r²SCAN+rVV10 run on Si(110), with one H on each top Si atom, etch step (*Si)(*SiH)2SiH + HBr(g) → (*Si)(*SiH)SiHBr + *SiH2 (HBr breaking the Si-Si chain bond), 1.25 nm² cell finished: Si-Br distance at the transition state (a bond that the reaction forms) = 2.82 Å, Si-H distance at the transition state (a bond that the reaction forms) = 1.67 Å, scissile Br–H bond length in the transition structure = 2.14 Å, TS bond distance of the Si–Si bond cleaved in the reaction = 2.82 Å, TS imag. freq. (lower limit) = 398 cm^-1